When ZrRu₄Al₃ intermetallic (P4/mmm) is calculated with r2SCAN (remark: metallic, and in good metals electrons carry most of the heat), the electronic part of the thermal conductivity at 300 K derived from the electrical resistivity via the W–F law is 49 W/(m·K), the Pugh's ratio B/G is 2.04, the longitudinal sound velocity vL is 6.44 km/s, the transverse acoustic velocity is 3.51 km/s, the mean sound velocity vm is 3.91 km/s, the Debye temperature θD is 480 K and the minimum lattice contribution to the thermal conductivity is 1.3 W/(m·K). When silver gold silicide (AgAu₅Si) (P4/mmm) is calculated with r2SCAN (remark: metallic, and in good metals electrons carry most of the heat), the electronic part of the thermal conductivity at 300 K derived from the electrical resistivity via the W–F law is 78 W/(m·K), the Pugh's ratio B/G is 4.79, the longitudinal sound velocity vL is 3.39 km/s, the transverse acoustic velocity is 1.37 km/s, the mean sound velocity vm is 1.55 km/s, the Debye temperature θD is 177 K and the minimum lattice contribution to the thermal conductivity is 0.50 W/(m·K). We ran r2SCAN on Sr₃Ir₄Sn₄ intermetallic (I-43m) (remark: metallic, and in good metals electrons carry most of the heat) and found that its electronic part of the thermal conductivity at 300 K derived from the electrical resistivity via the W–F law is 5.5 W/(m·K), its Pugh's ratio B/G is 2.84, its longitudinal sound velocity vL is 4.03 km/s, its transverse acoustic velocity is 1.97 km/s, its mean sound velocity vm is 2.22 km/s, its Debye temperature θD is 228 K and its minimum lattice contribution to the thermal conductivity is 0.53 W/(m·K). We ran r²SCAN+rVV10 on barium yttrium telluride (BaYTe₂) (R-3m) (remark: metallic, and in good metals electrons carry most of the heat) and found that its κe at 300 K (Wiedemann–Franz, r2SCAN) is 25 W/(m·K), its Pugh's ratio B/G is 1.80, its longitudinal sound velocity vL is 3.82 km/s, its transverse acoustic velocity is 2.16 km/s, its mean sound velocity vm is 2.40 km/s, its Debye temperature θD is 219 K and its minimum lattice contribution to the thermal conductivity is 0.43 W/(m·K). When Sc6AlSn (P4/mmm) is calculated with r2SCAN (remark: metallic, and in good metals electrons carry most of the heat), the electronic part of the thermal conductivity at 300 K derived from the electrical resistivity via the W–F law is 7.4 W/(m·K), the Pugh's ratio B/G is 1.66, the longitudinal sound velocity vL is 5.64 km/s, the transverse acoustic velocity is 3.26 km/s, the mean sound velocity vm is 3.62 km/s, the Debye temperature θD is 382 K and the minimum lattice contribution to the thermal conductivity is 0.85 W/(m·K). When D022 HfAl3 (I4/mmm) is calculated with r2SCAN (remark: metallic, and in good metals electrons carry most of the heat), the electronic part of the thermal conductivity at 300 K derived from the electrical resistivity via the W–F law is 77 W/(m·K), the Pugh's ratio B/G is 1.22, the longitudinal sound velocity vL is 6.15 km/s, the transverse acoustic velocity is 3.85 km/s, the mean sound velocity vm is 4.24 km/s, the Debye temperature θD is 491 K and the minimum lattice contribution to the thermal conductivity is 1.2 W/(m·K). When palladium phosphide (Pd₁₅P₂) (R-3) is calculated with r2SCAN (remark: metallic, and in good metals electrons carry most of the heat), the electronic part of the thermal conductivity at 300 K derived from the electrical resistivity via the W–F law is 38 W/(m·K), the Pugh's ratio B/G is 5.64, the longitudinal sound velocity vL is 4.30 km/s, the transverse acoustic velocity is 1.63 km/s, the mean sound velocity vm is 1.85 km/s, the Debye temperature θD is 223 K and the minimum lattice contribution to the thermal conductivity is 0.69 W/(m·K). We ran r²SCAN+rVV10 on lanthanum magnesium antimonide (LaMg₂Sb₂) (P-3m1) (remark: metallic, and in good metals electrons carry most of the heat) and found that its κe at 300 K (Wiedemann–Franz, r2SCAN) is 12 W/(m·K), its Pugh's ratio B/G is 1.92, its longitudinal sound velocity vL is 4.30 km/s, its transverse acoustic velocity is 2.39 km/s, its mean sound velocity vm is 2.66 km/s, its Debye temperature θD is 258 K and its minimum lattice contribution to the thermal conductivity is 0.54 W/(m·K). We ran r2SCAN on BaMgAg2Au (Imm2) (remark: metallic, and in good metals electrons carry most of the heat) and found that its κe at 300 K (Wiedemann–Franz, PBEsol) is 40 W/(m·K), its Pugh's ratio B/G is 3.47, its longitudinal sound velocity vL is 3.03 km/s, its transverse acoustic velocity is 1.38 km/s, its mean sound velocity vm is 1.56 km/s, its Debye temperature θD is 159 K and its minimum lattice contribution to the thermal conductivity is 0.38 W/(m·K). We ran r2SCAN on TiRh₂Zn intermetallic (P4/mmm) (remark: metallic, and in good metals electrons carry most of the heat) and found that its electronic part of the thermal conductivity at 300 K derived from the electrical resistivity via the W–F law is 40 W/(m·K), its Pugh's ratio B/G is 2.46, its longitudinal sound velocity vL is 5.77 km/s, its transverse acoustic velocity is 2.97 km/s, its mean sound velocity vm is 3.32 km/s, its Debye temperature θD is 411 K and its minimum lattice contribution to the thermal conductivity is 1.1 W/(m·K). We ran r2SCAN on Ti₃Pt₂Ga intermetallic (P4/mmm) (remark: metallic, and in good metals electrons carry most of the heat) and found that its electronic part of the thermal conductivity at 300 K derived from the electrical resistivity via the W–F law is 23 W/(m·K), its Pugh's ratio B/G is 1.81, its longitudinal sound velocity vL is 5.23 km/s, its transverse acoustic velocity is 2.95 km/s, its mean sound velocity vm is 3.28 km/s, its Debye temperature θD is 391 K and its minimum lattice contribution to the thermal conductivity is 0.99 W/(m·K). When titanium niobium aluminum carbide (TiNb₃Al₂C₂) (P3m1) is calculated with r2SCAN (remark: metallic, and in good metals electrons carry most of the heat), the κe at 300 K (Wiedemann–Franz, PBEsol) is 30 W/(m·K), the Pugh's ratio B/G is 1.45, the longitudinal sound velocity vL is 7.61 km/s, the transverse acoustic velocity is 4.56 km/s, the mean sound velocity vm is 5.04 km/s, the Debye temperature θD is 618 K and the minimum lattice contribution to the thermal conductivity is 1.6 W/(m·K). When SrMgAgZn intermetallic (R3m) is calculated with r2SCAN (remark: metallic, and in good metals electrons carry most of the heat), the electronic part of the thermal conductivity at 300 K derived from the electrical resistivity via the W–F law is 49 W/(m·K), the Pugh's ratio B/G is 2.14, the longitudinal sound velocity vL is 3.59 km/s, the transverse acoustic velocity is 1.93 km/s, the mean sound velocity vm is 2.15 km/s, the Debye temperature θD is 216 K and the minimum lattice contribution to the thermal conductivity is 0.47 W/(m·K). When BaIr₂BP (I4mm) is calculated with r2SCAN (remark: metallic, and in good metals electrons carry most of the heat), the electronic part of the thermal conductivity at 300 K derived from the electrical resistivity via the W–F law is 22 W/(m·K), the Pugh's ratio B/G is 1.67, the longitudinal sound velocity vL is 4.42 km/s, the transverse acoustic velocity is 2.55 km/s, the mean sound velocity vm is 2.83 km/s, the Debye temperature θD is 318 K and the minimum lattice contribution to the thermal conductivity is 0.75 W/(m·K). We ran r2SCAN on titanium tantalum carbide (TiTaC₂) (P4/mmm) (remark: metallic, and in good metals electrons carry most of the heat) and found that its electronic part of the thermal conductivity at 300 K derived from the electrical resistivity via the W–F law is 49 W/(m·K), its Pugh's ratio B/G is 1.33, its longitudinal sound velocity vL is 7.87 km/s, its transverse acoustic velocity is 4.82 km/s, its mean sound velocity vm is 5.32 km/s, its Debye temperature θD is 720 K and its minimum lattice contribution to the thermal conductivity is 2.0 W/(m·K). When TaW₃ intermetallic (Immm) is calculated with r2SCAN (remark: metallic, and in good metals electrons carry most of the heat), the electronic part of the thermal conductivity at 300 K derived from the electrical resistivity via the W–F law is 170 W/(m·K), the Pugh's ratio B/G is 2.22, the longitudinal sound velocity vL is 5.00 km/s, the transverse acoustic velocity is 2.65 km/s, the mean sound velocity vm is 2.96 km/s, the Debye temperature θD is 348 K and the minimum lattice contribution to the thermal conductivity is 0.89 W/(m·K). We ran r2SCAN on BaPt₂In intermetallic (R-3m) (remark: metallic, and in good metals electrons carry most of the heat) and found that its electronic part of the thermal conductivity at 300 K derived from the electrical resistivity via the W–F law is 41 W/(m·K), its Pugh's ratio B/G is 2.42, its longitudinal sound velocity vL is 3.11 km/s, its transverse acoustic velocity is 1.60 km/s, its mean sound velocity vm is 1.80 km/s, its Debye temperature θD is 181 K and its minimum lattice contribution to the thermal conductivity is 0.40 W/(m·K). We ran r2SCAN on V₂Mo₃ intermetallic (R-3m) (remark: metallic, and in good metals electrons carry most of the heat) and found that its electronic part of the thermal conductivity at 300 K derived from the electrical resistivity via the W–F law is 99 W/(m·K), its Pugh's ratio B/G is 2.67, its longitudinal sound velocity vL is 6.41 km/s, its transverse acoustic velocity is 3.21 km/s, its mean sound velocity vm is 3.60 km/s, its Debye temperature θD is 438 K and its minimum lattice contribution to the thermal conductivity is 1.2 W/(m·K). We ran r2SCAN on cubic rhenium trioxide (remark: metallic, and in good metals electrons carry most of the heat) and found that its electronic part of the thermal conductivity at 300 K derived from the electrical resistivity via the W–F law is 120 W/(m·K), its Pugh's ratio B/G is 1.92, its longitudinal sound velocity vL is 7.82 km/s, its transverse acoustic velocity is 4.33 km/s, its mean sound velocity vm is 4.83 km/s, its Debye temperature θD is 609 K and its minimum lattice contribution to the thermal conductivity is 1.6 W/(m·K). In the lab, ReO3 (Pm-3m) shows a Debye temperature of 544 K (ReO3 type, single crystal, 78 K, from elastic constants). We ran r2SCAN on Y₂PtGa₃ intermetallic (Cm) (remark: metallic, and in good metals electrons carry most of the heat) and found that its κe at 300 K (Wiedemann–Franz, PBEsol) is 16 W/(m·K), its Pugh's ratio B/G is 1.86, its longitudinal sound velocity vL is 4.56 km/s, its transverse acoustic velocity is 2.55 km/s, its mean sound velocity vm is 2.84 km/s, its Debye temperature θD is 313 K and its minimum lattice contribution to the thermal conductivity is 0.73 W/(m·K). We ran r2SCAN on Mg₂Ga₅ intermetallic (I4/mmm) (remark: metallic, and in good metals electrons carry most of the heat) and found that its electronic part of the thermal conductivity at 300 K derived from the electrical resistivity via the W–F law is 43 W/(m·K), its Pugh's ratio B/G is 1.80, its longitudinal sound velocity vL is 4.66 km/s, its transverse acoustic velocity is 2.63 km/s, its mean sound velocity vm is 2.93 km/s, its Debye temperature θD is 329 K and its minimum lattice contribution to the thermal conductivity is 0.79 W/(m·K). When Ti₄AlSn intermetallic (C2/m) is calculated with r2SCAN (remark: metallic, and in good metals electrons carry most of the heat), the electronic part of the thermal conductivity at 300 K derived from the electrical resistivity via the W–F law is 25 W/(m·K), the Pugh's ratio B/G is 1.76, the longitudinal sound velocity vL is 6.34 km/s, the transverse acoustic velocity is 3.60 km/s, the mean sound velocity vm is 4.00 km/s, the Debye temperature θD is 460 K and the minimum lattice contribution to the thermal conductivity is 1.1 W/(m·K). We ran r2SCAN on yttrium silver germanide (Y₂AgGe) (Amm2) (remark: metallic, and in good metals electrons carry most of the heat) and found that its electronic part of the thermal conductivity at 300 K derived from the electrical resistivity via the W–F law is 17 W/(m·K), its Pugh's ratio B/G is 1.72, its longitudinal sound velocity vL is 4.69 km/s, its transverse acoustic velocity is 2.69 km/s, its mean sound velocity vm is 2.99 km/s, its Debye temperature θD is 307 K and its minimum lattice contribution to the thermal conductivity is 0.67 W/(m·K). When BaAu₅ intermetallic (P6/mmm) is calculated with r2SCAN (remark: metallic, and in good metals electrons carry most of the heat), the electronic part of the thermal conductivity at 300 K derived from the electrical resistivity via the W–F law is 27 W/(m·K), the Pugh's ratio B/G is 5.45, the longitudinal sound velocity vL is 2.87 km/s, the transverse acoustic velocity is 1.10 km/s, the mean sound velocity vm is 1.25 km/s, the Debye temperature θD is 132 K and the minimum lattice contribution to the thermal conductivity is 0.36 W/(m·K).